First-principles data

Tl5In3Te4 (space group P3m1) was studied in DFT-PBEsol, where its formation energy equals -0.20 eV/atom.
Within DFT-HSE06, substitutional Li on the Zn site (Li_Zn) in chalcopyrite ZnSnSb2 (sublattice concentration 1/8) (remark: doubtful: it includes the strain energy of another functional's geometry) is found to have a substitution energy of 0.29 eV.
A neutral Ga antisite on the Zn site (Ga_Zn) (site 1 of 3) in Sr2Zn4Ga3Ge (space group C222, no. 21) (30-atom simulation cell) was studied in r²SCAN+D3(BJ), where its density of states within about 0.4 eV of the Fermi level equals 0.305 states/eV per atom.
Within DFT-PBEsol, the B4NP2As (010) surface (space group Cm, no. 8) (thickness t = 6.1 Å) is found to have a surface energy of 0.64 J/m2.